Computed values

Task: estimate the r²SCAN result for ordered Ba₀.₅Ca₀.₅B₂C₂ (No. 13).
Answer: V/N 12.2 A^3/atom